First-principles data

Compound  Theory  Shortest bond from adsorbate C to surface Mo [Å]  Shortest bond from adsorbate H to surface Mo [Å]  Shortest bond from adsorbate O to surface Mo [Å]  Longest C-H bond length within the adsorbate [Å]  C-C bond length within the adsorbate [Å]  C-O bond length within the adsorbate [Å]
CH₃CHO/Mo(110)  rev-vdW-DF2  2.32  1.98  2.08  1.17  1.52  1.44